First-principles data

compound, symmetry, case, theory, remark, formation energy E_f [eV]
V₂ZnN, #194, "N_Zn[0], 32-atom host supercell, chemical potentials taken from the elemental phases", WC, doubtful: it includes the strain energy of another functional's geometry, 1.05
Sc₈Si₃Te₄Se, #166, "V_Te[0] (site 1 of 2), 32-atom host supercell, chemical potentials taken from the elemental phases", SevenNet-l3i5 (machine-learned potential), -, 3.08
Cd2SSe, R3m, "neutral Se-on-S antisite (site 4 of 4), 48-atom cell, from the pure elements", r²SCAN+rVV10, doubtful: it includes the strain energy of another functional's geometry, 0.18
CoPdSi, #129, "V_Pd[0], 24-atom host supercell, chemical potentials taken from the elemental phases", DFT-LDA, doubtful: it includes the strain energy of another functional's geometry, 2.34
ScAgTe₂, #113, "V_Te[0], 32-atom host supercell, chemical potentials taken from the elemental phases", SevenNet-l3i5 (machine-learned potential), -, 2.03
CrMnFeGa, #216, "Hᵢ[0], 32-atom host supercell, chemical potentials taken from the elemental phases", DFT-LDA, doubtful: it includes the strain energy of another functional's geometry, 0.24
Au₃Sb₂, #14, "V_Sb[0], 30-atom supercell, Sb-rich conditions", HSE06 hybrid DFT, doubtful: it includes the strain energy of another functional's geometry, 1.04
TlAsTe₂, #160, "Te_Tl[0], 28-atom host supercell, chemical potentials taken from the elemental phases", WC, doubtful: it includes the strain energy of another functional's geometry, 0.94
ScPd₂AgGa₂, #164, "V_Pd[0], 36-atom host supercell, chemical potentials taken from the elemental phases", mBEEF, doubtful: it includes the strain energy of another functional's geometry, 1.86
BaCuO₂, #152, "Oᵢ[0], 36-atom host supercell, chemical potentials taken from the elemental phases", r²SCAN+D3(BJ)-ATM, doubtful: it includes the strain energy of another functional's geometry, -1.80
ordered In₀.₇₅Ga₀.₂₅N, #166, "Ga_In[0] (site 2 of 2), 32-atom host supercell, chemical potentials taken from the elemental phases", TPSS, doubtful: it includes the strain energy of another functional's geometry, -0.42
CaPdNi₂, #166, "V_Pd[0] (6-fold site), 36-atom host supercell, chemical potentials taken from the elemental phases", HSE06 hybrid DFT, doubtful: it includes the strain energy of another functional's geometry, 2.21
CsAuTe2Se, C2/c, "neutral Te vacancy, 40-atom cell, from the pure elements", DFT-LDA, doubtful: it includes the strain energy of another functional's geometry, 0.59
Ti₄MoRu₃, #123, "V_Mo[0], 32-atom host supercell, chemical potentials taken from the elemental phases", DFT (PBEsol), -, 1.88
Zr5TiN6, C2/m, "neutral Zr vacancy (site 2 of 3), 36-atom cell, from the pure elements", HSE06 hybrid DFT, doubtful: it includes the strain energy of another functional's geometry, 2.58
Ta2WRu, Fm-3m, "neutral Ru-on-W antisite, 32-atom cell, from the pure elements", r2SCAN meta-GGA, -, -0.43
Sr₂Mg₂SiGe, #99, "V_Sr[0] (next to 4 Ge, 4 Mg and 1 Si), 24-atom host supercell, chemical potentials taken from the elemental phases", r2SCAN meta-GGA, -, 2.70
Sr2ScRuO6, C2/m, "neutral O vacancy (5-fold site), 30-atom cell, from the pure elements", DFT (PBEsol), not the ground state, 3.72
GaAl3P3As, Amm2, "neutral Ga-on-Al antisite (next to 1 As and 3 P), 32-atom cell, from the pure elements", HSE06 hybrid DFT, doubtful: it includes the strain energy of another functional's geometry, 0.42
ordered Mg₀.₅Zn₀.₅Pd, #123, "Pd_Zn[0], 32-atom host supercell, chemical potentials taken from the elemental phases", r2SCAN meta-GGA, -, 0.81
Mg₂Cd₂Se₃Te, #8, "Cdᵢ[0], 32-atom host supercell, chemical potentials taken from the elemental phases", r2SCAN meta-GGA, -, 2.43
BSiPN₄, #146, "V_P[0], 49-atom host supercell, chemical potentials taken from the elemental phases", HSE06 hybrid DFT, doubtful: it includes the strain energy of another functional's geometry, 8.59
HfTa₃C₄, #65, "Oᵢ[0], 32-atom host supercell, chemical potentials taken from the elemental phases", SevenNet-0 (machine-learned potential), -, 0.20
Mg8Pt2Bi3, Cmmm, "neutral Pt vacancy, 26-atom cell, from the pure elements", HSE06 hybrid DFT, doubtful: it includes the strain energy of another functional's geometry, 3.22